First-principles data

Compound & Space group & System & Functional & Remark & Result \\
\hline
triclinic WTa (001) & P-1, triclinic & 9.1 Å slab & r2SCAN & doubtful & density of states within about 0.2 eV of the Fermi level 0.724 states/eV per atom \\
trigonal CoFe₂ (10-10) & P-3m1, trigonal & 3.4 Å slab & HSE06 & doubtful & work function 3.95 eV \\
monoclinic PtSeTe & C2/m, monoclinic & - & PBEsol & - & shortest distance between two atoms 2.527 Å \\
rhombohedral VZnLa₂O₆ (11-20) & R-3, rhombohedral & 5.6 Å slab & r2SCAN & - & electron affinity 2.74 eV \\
orthorhombic AlPtRuMo₅ & Pmm2, orthorhombic & nickel-for-platinum substitution (Ni_Pt), substitution level 1/4 & r2SCAN & - & density of states within about 0.4 eV of the Fermi level 0.597 states/eV per atom \\
tetragonal Pt₆CrNb & P4/mmm, tetragonal & molybdenum-for-chromium substitution (Mo_Cr), substitution level 1/4 & WC & - & density of states within about 0.4 eV of the Fermi level 0.780 states/eV per atom; spin polarisation near the Fermi level 43.49 %; net spin moment of the cell 12.94 μB; largest spin moment on one atom 3.435 μB \\
Sc5SnTe5 & C2/m & - & r2SCAN & - & shortest distance between two atoms 2.879 Å \\
rhombohedral Sc₂Se₃ & R-3m, rhombohedral & isolated sheet, 1-layer & r²SCAN+rVV10 & doubtful: it includes the strain energy of another functional's geometry & formation energy -1.87 eV per atom \\
monoclinic MoCrCaO₆ & Cm, monoclinic & - & LAK & - & net magnetic moment 0.22 μB per atom \\
tetragonal Zr₂N₂O & I4/mmm, tetragonal & - & TPSSh & - & calculated band gap 2.40 eV \\
tetragonal MnCsAs & P4/nmm, tetragonal & antimony-for-manganese substitution (Sb_Mn), substitution level 1/8 & LDA & doubtful: it includes the strain energy of another functional's geometry & substitution energy 1.22 eV \\
rhombohedral ScCsS₂ & R3m, rhombohedral & - & PBEsol & - & calculated band gap 1.60 eV \\
LaScTl2Se4 & P2/m & - & HSE06+SOC & - & calculated widest gap near the Fermi level 1.390 eV; calculated gap between filled and empty levels 1.390 eV \\
rhombohedral Te₄O₉ & R-3, rhombohedral & magnesium-for-tellurium substitution (Mg_Te) (6-fold site), substitution level 1/8 & r²SCAN+rVV10 & - & net spin moment of the cell 4.001 μB; largest spin moment on one atom 0.347 μB \\
Cu₄Co & - & (0001) thin film, film thickness ~10 Å, {111}-oriented with respect to the parent cubic axes, Fe in place of the outermost Cu & HSE03 & - & calculated band gap 0.00 eV \\
rhombohedral MoCu₂Cl₆ & R3, rhombohedral & - & vdW-DF2 & - & density of states within about 0.2 eV of the Fermi level 0.522 states/eV per atom; spin polarisation near the Fermi level 100 %; largest spin moment on one atom 1.711 μB \\
rhombohedral MnSrF₆ (11-20) & R-3m, rhombohedral & 7.1 Å slab & HISS & - & net magnetic moment 0.38 μB per atom \\
CoNi2Cu2 & P-3m1 & (0001) surface, 10.2 Å film & HSE06 & doubtful: the cells may be in different spin or electronic states, so their differences needn't come from the stated change & density of states within about 0.2 eV of the Fermi level 0.304 states/eV per atom; spin polarisation near the Fermi level -24.23 %; largest spin moment on one atom 1.962 μB \\
monoclinic AuCsSe₃ (001) & C2/c, monoclinic & 10.6 Å slab & HISS & doubtful: it includes the strain energy of another functional's geometry & surface energy 0.08 J/m² \\
triclinic SnGe₆ & P-1, triclinic & - & HISS & - & calculated widest gap near the Fermi level 0.551 eV; calculated gap between filled and empty levels 0.551 eV \\
tetragonal InCo₂Nb₂ (100) & P4/mbm, tetragonal & 3.5 Å slab & r²SCAN+SOC & - & net magnetic moment 0.69 μB per atom \\
TlFeSe2 & C2/m & (100) surface, 5.1 Å film & PBEsol+DMFT & - & largest lasting moment of a d shell in the paramagnet 1.171 μB; largest instantaneous moment of a d shell 2.104 μB; mass enhancement of the quasiparticles 2.452 \\
tetragonal Al₃MgBa₂Ge₄ & P-4m2, tetragonal & neutral germanium vacancy (V_Ge) (site 3 of 3), 30 atoms per supercell & PBEsol & - & density of states within about 0.4 eV of the Fermi level 0.338 states/eV per atom \\
rhombohedral CdNiF₆ & R-3, rhombohedral & zinc-for-cadmium substitution (Zn_Cd), substitution level 1/4 & vdW-DF2 & - & onset of strong absorption (10 per μm) 1.667 eV; reflectance at 589 nm 25.62 %; refractive index at 589 nm 2.342; extinction coefficient at 589 nm 1.194; refractive index at 193 nm 1.246; extinction coefficient at 193 nm 0.407 \\
tetragonal ZnCuHf₄ & P4/mmm, tetragonal & - & vdW-DF & - & density of states within about 0.2 eV of the Fermi level 0.732 states/eV per atom \\
monoclinic ordered Ge₁.₅Si₃.₅C & Cm, monoclinic & nitrogen-for-carbon substitution (N_C) (next to 2 Ge and 2 Si), substitution level 1/6 & HSE06 & - & density of states within about 0.4 eV of the Fermi level 0.075 states/eV per atom \\
Mg3Hf2TaN6 & C2/m & neutral Mg-on-Hf antisite, 36-atom cell & HSE06 & - & density of states within about 0.4 eV of the Fermi level 0.078 states/eV per atom \\
cubic ZnPtHfMg & F-43m, cubic & - & PET-OMAD-S (machine-learned potential) & - & formation energy -0.64 eV per atom \\
tetragonal CuPd₂Mg & P4/mmm, tetragonal & neutral palladium-on-magnesium antisite defect (Pd_Mg), relative to the pure elements, supercell of 32 atoms & PET-OMAD-S (machine-learned potential) & doubtful: it relaxed to a cell whose proportions differ from the given one's by over 8% & formation energy 1.62 eV \\
tetragonal AlPt₃ & P4/mbm, tetragonal & chromium-for-platinum substitution (Cr_Pt) (site 1 of 3), substitution level 1/24 & PBEsol & - & substitution energy 0.67 eV \\
orthorhombic NiPt₂Ta (100) & Pmmn, orthorhombic & 11.0 Å slab & SG4 & - & work function 4.93 eV \\
hexagonal Sn₂InNi₃ & P6/mmm, hexagonal & neutral tin vacancy (V_Sn), relative to the pure elements, supercell of 36 atoms & r2SCAN & - & formation energy 2.10 eV \\